epsilon-ZrH2 (space group I4/mmm), neutral Zr vacancy, 24-atom cell; r2SCAN (remark: doubtful: the cell, or its vacuum, may be too small for this result); mean outward relaxation of the nearest neighbours around the defect: 0.055 angstrom; maximum host-atom displacement: 0.057 angstrom
Hf1 Si8 Ti2 W1 (space group #6), neutral Ti vacancy (VTi) (site 1 of 2), 24-site supercell; LDA; mean outward relaxation of the nearest neighbours around the defect: -0.092 angstrom; maximum host-atom displacement: 0.161 angstrom
Be4 Cd1 S3 Se2 (space group #160), neutral Se on the S site (SeS) (site 1 of 3), 40-site supercell; PBEsol; mean outward relaxation of the nearest neighbours around the defect: 0.077 angstrom; maximum host-atom displacement: 0.087 angstrom
C1 N1 Nb1 Ta1 (space group #6), neutral Ta vacancy (VTa) (site 1 of 3), 24-site supercell; PBEsol; mean outward relaxation of the nearest neighbours around the defect: 0.009 angstrom; maximum host-atom displacement: 0.155 angstrom
ordered Ge0.8Si0.2 (space group #12), neutral Si on the Ge site (SiGe) (site 3 of 4), 30-site supercell; PBE; mean outward relaxation of the nearest neighbours around the defect: -0.045 angstrom; maximum host-atom displacement: 0.047 angstrom
PbSn (space group F-43m), neutral Sn vacancy, 32-atom cell; PBE; mean outward relaxation of the nearest neighbours around the defect: -0.615 angstrom; maximum host-atom displacement: 0.615 angstrom
L10 PtPd (space group P4/mmm), neutral Pt vacancy, under -0.5% of biaxial strain in the (001) plane, 32-atom cell; PBEsol; mean outward relaxation of the nearest neighbours around the defect: -0.044 angstrom; maximum host-atom displacement: 0.062 angstrom
In1 Li2 Pd1 (space group #216), neutral Li on the Pd site (LiPd), 32-site supercell; PBE; mean outward relaxation of the nearest neighbours around the defect: 0.037 angstrom; maximum host-atom displacement: 0.044 angstrom
As2 Sc2 Se2 Zr1 (space group #47), neutral Se vacancy (VSe) (next to 2 Sc and 2 Zr), 28-site supercell; LDA; mean outward relaxation of the nearest neighbours around the defect: 0.162 angstrom; maximum host-atom displacement: 0.164 angstrom
La1 Na1 Ni4 Si2 (space group #187), neutral Ni vacancy (VNi) (site 2 of 2), 32-site supercell; r2SCAN; mean outward relaxation of the nearest neighbours around the defect: 0.001 angstrom; maximum host-atom displacement: 0.144 angstrom
ordered Cd0.5Zn0.5O (space group #156), neutral Zn vacancy (VZn) (site 3 of 3), 36-site supercell; PBE; mean outward relaxation of the nearest neighbours around the defect: 0.548 angstrom; maximum host-atom displacement: 0.683 angstrom
anti-NiAs-type niobium nitride, neutral N vacancy (VN), 36-site supercell; PBEsol; mean outward relaxation of the nearest neighbours around the defect: 0.004 angstrom; maximum host-atom displacement: 0.033 angstrom
Ge1 O7 Si1 Y2 (space group #8), neutral Si on the Ge site (SiGe), 55-site supercell; PBEsol; mean outward relaxation of the nearest neighbours around the defect: -0.104 angstrom; maximum host-atom displacement: 0.131 angstrom
Mo1 Nb1 Si6 Ti1 (space group #3), neutral Nb on the Ti site (NbTi), 36-site supercell; r2SCAN; mean outward relaxation of the nearest neighbours around the defect: 0.017 angstrom; maximum host-atom displacement: 0.033 angstrom
Bi3 S2 Sb3 Se4 (space group #156), neutral Se vacancy (VSe) (site 1 of 4), 36-site supercell; r2SCAN+D3(BJ); mean outward relaxation of the nearest neighbours around the defect: -0.165 angstrom; maximum host-atom displacement: 0.414 angstrom
delafossite LaCuO2 (space group #166), neutral La on the Cu site (LaCu), 32-site supercell; PBE; mean outward relaxation of the nearest neighbours around the defect: 0.335 angstrom; maximum host-atom displacement: 0.335 angstrom
As5 Ga1 In5 Sb1 (space group #156), neutral In vacancy (VIn) (site 1 of 5), 48-site supercell; PBEsol; mean outward relaxation of the nearest neighbours around the defect: -0.343 angstrom; maximum host-atom displacement: 0.532 angstrom
Co1 Ni1 Si4 (space group #59), neutral Co on the Ni site (CoNi), 24-site supercell; PBEsol; mean outward relaxation of the nearest neighbours around the defect: -0.022 angstrom; maximum host-atom displacement: 0.025 angstrom
Al4 Cu1 Ru1 (space group #97), neutral Ru on the Cu site (RuCu), 24-site supercell; PBEsol; mean outward relaxation of the nearest neighbours around the defect: -0.001 angstrom; maximum host-atom displacement: 0.076 angstrom
B1 C3 Nb6 (space group #5), neutral B on the C site (BC) (next to 1 C and 8 Nb), 30-site supercell; r2SCAN; mean outward relaxation of the nearest neighbours around the defect: -0.015 angstrom; maximum host-atom displacement: 0.351 angstrom
Cd3 Se2 Te1 (space group #156), neutral Cd vacancy (VCd) (site 6 of 6), 36-site supercell; PBEsol; mean outward relaxation of the nearest neighbours around the defect: -0.149 angstrom; maximum host-atom displacement: 0.321 angstrom
Cd1 Pb5 S5 Te1 (space group #1), neutral Pb vacancy (VPb) (site 3 of 5), 24-site supercell; PBE; mean outward relaxation of the nearest neighbours around the defect: 0.061 angstrom; maximum host-atom displacement: 0.203 angstrom
niobium diarsenide (NbAs2) (space group #139), neutral As on the Nb site (AsNb), 27-site supercell; PBE+D3(BJ); mean outward relaxation of the nearest neighbours around the defect: 0.059 angstrom; maximum host-atom displacement: 0.195 angstrom
Al4 N3 P1 (space group #6), neutral Al vacancy (VAl) (site 3 of 4), (001) biaxial strain ε = +1.5% (indexed on the ordered crystal's axes), 32 atoms per cell; PBE; mean outward relaxation of the nearest neighbours around the defect: 0.271 angstrom; maximum host-atom displacement: 0.654 angstrom